First-principles data

Task: estimate the r2SCAN result for Sc8In7IrF48 (space group R-3).
Answer: net moment 0.0 μB per atom